Al2ZnSe4 in I-42m, No. 121 | DFT (r2SCAN) (remark: without LO-TO splitting) | ω_max(Γ) 408 1/cm
rock-salt SnSe in Fm-3m, +2.4% uniaxial strain along [110] | DFT (LDA) (remark: doubtful; without LO-TO splitting) | ω_max(Γ) 46 1/cm